DFT results

HSE12 run on ScGeTaO6 (P42nm), Ti incorporated on the Sc sublattice, 1 of 4 replaced finished: computed highest occupied to lowest unoccupied eigenvalue gap = 2.437 eV, total spin moment per cell = 1 μ_B, highest spin magnetic moment among all atomic sites = 0.804 μ_B
CAM-B3LYP run on Sr2UCu2S5 (C2/m) finished: computed highest occupied to lowest unoccupied eigenvalue gap = 4.268 eV, highest spin magnetic moment among all atomic sites = 1.875 μ_B
r2SCAN run on PbFeCa2O6 (P21/c), Li incorporated on the Ca sublattice, 1 of 8 replaced (remark: not the ground state) finished: computed highest occupied to lowest unoccupied eigenvalue gap = 0.139 eV
OFR2 run on Ga3AsSb2 (Pmm2) finished: computed highest occupied to lowest unoccupied eigenvalue gap = 0.000 eV